When In2GaAl2As5 (C2) is calculated with DFT (LDA), the calculated E_g (direct) is 0.526 eV.
When a thin film exposing the (001) face of BaCaSn (thickness t ≈ 10 Å) is calculated with DFT (LDA), the calculated E_g (direct) is 0.261 eV.
When CsTlCu2Cl4(1 0 0) surface (I222, orthorhombic) (11.1 Å thick) is calculated with hybrid DFT (HSE06), the calculated E_g (direct) is 4.360 eV.
We ran hybrid DFT (HSE06) on Na2ThAs2(10-11) surface (P-3m1, trigonal) (17.2 Å thick) and found that its calculated E_g (direct) is 0.658 eV.